Q: What does hybrid DFT (HSE06) give for Ti on Si's site in diamond cubic Si in Fd-3m (neutral) (remark: from a small supercell, whose images affect the defect strongly)?
A: The Ti–Si distance to the 4 nearest Si neighbors is 2.49 Å and the Ti–Si bond-stretching force constant (4 nearest Si neighbours) is 8.2 eV/Å².